Crystal, Symmetry, Case, Functional, Remark, Result
realgar (As4S4), P21/c, Si on As's site, the study of a defect in DD-RSH-CAM (with r²SCAN+rVV10's lattice and size correction), -, DD-RSH-CAM donor transition level below the conduction band minimum 1.60 eV; EA − E_VBM of the defect (DD-RSH-CAM) 2.27 eV; depth of the deepest CTL from the closest band edge (DD-RSH-CAM functional) 1.47 eV
HgGa4As4S, R3m, antisite Ga on the Hg sublattice, a hydrogen-like model (on r²SCAN's band mass), a hydrogen-like estimate, DD-RSH-CAM donor transition level below the conduction band minimum 0.00 eV; depth of the deepest CTL from the closest band edge (DD-RSH-CAM functional) 0.00 eV
PNF2, Cmc21, substitutional Ge impurity at the P site, the study of a defect in DD-RSH-CAM (with r²SCAN+rVV10's lattice and size correction), -, DD-RSH-CAM donor transition level below the conduction band minimum 9.43 eV; EA − E_VBM of the defect (DD-RSH-CAM) 3.54 eV; depth of the deepest CTL from the closest band edge (DD-RSH-CAM functional) 3.54 eV
Cd4Te6O13Cl6, P-1, interstitial S, the study of a defect in DD-RSH-CAM (with r²SCAN+rVV10's lattice and size correction), -, DD-RSH-CAM donor transition level below the conduction band minimum 3.17 eV; EA − E_VBM of the defect (DD-RSH-CAM) 3.68 eV; depth of the deepest CTL from the closest band edge (DD-RSH-CAM functional) 2.65 eV
InAsSe, Pnma, interstitial F, the study of a defect in DD-RSH-CAM (with r²SCAN+rVV10's lattice and size correction), -, DD-RSH-CAM donor transition level below the conduction band minimum 0.52 eV; EA − E_VBM of the defect (DD-RSH-CAM) 0.80 eV; depth of the deepest CTL from the closest band edge (DD-RSH-CAM functional) 0.52 eV
beta-gallium(II) sulfide, -, N at an interstitial site, the study of a defect in DD-RSH-CAM (with r²SCAN+rVV10's lattice and size correction), -, DD-RSH-CAM donor transition level below the conduction band minimum 2.24 eV; EA − E_VBM of the defect (DD-RSH-CAM) 0.56 eV; depth of the deepest CTL from the closest band edge (DD-RSH-CAM functional) 0.56 eV
In7AlAs8, F-43m, In on As's site, the study of a defect in DD-RSH-CAM (with r²SCAN+rVV10's lattice and size correction), -, DD-RSH-CAM donor transition level below the conduction band minimum 0.36 eV; depth of the deepest CTL from the closest band edge (DD-RSH-CAM functional) 0.36 eV
rutile tin dioxide, P42/mnm, N at an interstitial site, the study of a defect in DD-RSH-CAM (with r²SCAN's lattice and size correction), -, DD-RSH-CAM donor transition level below the conduction band minimum 1.10 eV; EA − E_VBM of the defect (DD-RSH-CAM) 3.88 eV; depth of the deepest CTL from the closest band edge (DD-RSH-CAM functional) 1.89 eV